Simulation summary

With PET-OMAD-S (machine-learned potential), we obtain for ordered In$_{0.625}$Al$_{0.375}$P$_{0.875}$As$_{0.125}$ (space group Cm) (+3% biaxial strain in the (001) plane) a volume of 24 Å^3/atom. Calculations on InAl$_{5}$P$_{2}$As$_{4}$ (space group Pmm2) (+2.4% biaxial strain in the (010) plane, other dimensions held) with HSE06@PBE yield a calculated smallest direct gap of 2.044 eV. Calculations on AlB$_{7}$N$_{6}$P$_{2}$ (space group Cm) with PBE+D3(BJ) yield a volume of 11 Å^3/atom. With PET-OMat-S+D3(BJ) (machine-learned potential), we obtain for Ga$_{3}$PAs$_{2}$ (space group Cc) a volume of 22 Å^3/atom.